Simulation summary

Crystal  Space group  System  Functional  Remark  Result
fluorinated wurtzite ZnO(10-10), with 11.9 F per nm²  -  etch step *ZnF + HF(g) → *ZnF-F + H (on 1 O), where F is shared with Zn and Zn (HF splitting its H-F bond), at a site with one Zn that starts bonded to O at 1.88, O at 1.93, O at 1.99 and F at 2.05 Å, 1.34 nm² cell  RPBE//r2SCAN+rVV10  not checked against measurements; a higher saddle may lie on the way; the saddle covers only a later part of the step; the surface is metastable, as it has a lower form  activation energy relative to the start of the reaction path 0.14 eV; transition state energy E_TS referenced to the free reactants -0.27 eV; effective barrier (largest energy rise from an earlier to a later state along the pathway) 0.30 eV
Cu (copper)  Fm-3m  cleavage fracture on a (111) plane decorated with Sn_Cu substitutional defects, 6.03 Sn atoms/nm² (1 per 3 primitive surface cells), charge-neutral supercell, cleaved between atomic layers 2.06 Å apart  r2SCAN  -  energy per unit area to pull the two half-crystals rigidly apart by 0.25 Å 0.166 J/m^2; energy per unit area to pull the two half-crystals rigidly apart by 0.45 Å 0.429 J/m^2; energy per unit area to pull the two half-crystals rigidly apart by 0.49 Å 0.486 J/m^2; energy per unit area to pull the two half-crystals rigidly apart by 0.65 Å 0.705 J/m^2; energy per unit area to pull the two half-crystals rigidly apart by 0.9 Å 1.014 J/m^2; energy per unit area to pull the two half-crystals rigidly apart by 1.4 Å 1.460 J/m^2